Calculated properties

Crystal & Method & Remark & log₁₀ of the forward rate constant k$_f$ (s⁻¹) at 200 °C & log₁₀ of the forward rate constant k$_f$ (s⁻¹) at 300 °C & log₁₀ of the forward rate constant k$_f$ (s⁻¹) at 400 °C & log10(k$_{rev}$/s⁻¹) at 300 °C, per site at unit coverages \\
\hline
the reaction RuH(PF3)3* → Ru(PF3)3* + H* on Ru(0001) & harmonic transition-state theory on optB88-vdW//rev-vdW-DF2 & the same calculation in rev-vdW-DF2 missed its lab check on barriers & 11.4 & 11.6 & 11.8 & 10.2 \\